r2SCAN predicts that NiCoRuSi6 (I4mm) (under an applied pressure of 6 GPa) has an electronic density of states near the Fermi level (within about 0.2 eV) of 0.304 states/eV per atom. LAK predicts that NiMo3Ti2 (P3m1) has an electronic density of states near the Fermi level (within about 0.2 eV) of 1.151 states/eV per atom. LDA gives AlPt (P-6m2) an electronic density of states near the Fermi level (within about 0.2 eV) of 0.257 states/eV per atom and a ⟨v_F⟩ of 9.434 10⁵ m/s. PBE predicts that Ag3Sb (Pmmn) ((010) in-plane biaxial strain of +2%, no out-of-plane cell relaxation) has an electronic density of states near the Fermi level (within about 0.2 eV) of 0.259 states/eV per atom, an energy difference ΔE with respect to the unstrained lattice of 7.777 meV atom⁻¹ and an average of the two in-plane principal stresses (tension taken as positive) of 2.949 GPa. PBE+D3(BJ) gives SnTaSe4 (P-6m2) an electronic density of states near the Fermi level (within about 0.2 eV) of 0.521 states/eV per atom, an intraband plasma frequency ω_p (isotropic average) of 2.497 eV, an ω_p (basal plane) of 2.713 eV, an intraband plasma energy for polarisation parallel to the c axis of 1.997 eV, a direction-averaged resistivity scaling figure of merit (ρ_0λ) of 26.25 10⁻¹⁶ Ω m² and an in-plane ρ_0 × λ (⊥ c) of 21.57 10⁻¹⁶ Ω m². PBEsol predicts that WTaS3Te (P3m1) has an electronic density of states near the Fermi level (within about 0.2 eV) of 0.530 states/eV per atom. PW91 predicts that KLaH2 (P-3m1) (remark: doubtful) has an electronic density of states near the Fermi level (within about 0.2 eV) of 0.284 states/eV per atom. PBEsol predicts that AgAu (P4/mmm) has an electronic density of states near the Fermi level (within about 0.2 eV) of 0.278 states/eV per atom, a ⟨v_F⟩ of 12.28 10⁵ m/s, a shear modulus (VRH average) of 35.12 GPa, an E_VRH of 97.62 GPa, a Poisson's ratio ν_H in the Hill approximation of 0.390 and a longitudinal wave velocity of the polycrystalline aggregate of 3.584 km s⁻¹. WC predicts that TaRu (P4/mmm) (+2.4% uniaxial strain along [100]) has an electronic density of states near the Fermi level (within about 0.2 eV) of 1.019 states/eV per atom, a ⟨v_F⟩ of 4.681 10⁵ m/s, an energy difference ΔE with respect to the unstrained lattice of 5.744 meV atom⁻¹ and a uniaxial stress (tension positive) of 4.849 GPa. LAK predicts that Nb2RhCoAl4 (R-3m) (at 12 GPa) (remark: doubtful) has an electronic density of states near the Fermi level (within about 0.2 eV) of 0.976 states/eV per atom and a spin polarisation near the Fermi level of -3.52 %. PW91 gives PtCuCo (P6_3/mmc) an electronic density of states near the Fermi level (within about 0.2 eV) of 1.238 states/eV per atom, a spin polarisation near the Fermi level of -74.28 % and a largest on-site spin moment of 1.888 μB. PBE gives TaHf (P4/mmm) an electronic density of states near the Fermi level (within about 0.2 eV) of 1.382 states/eV per atom.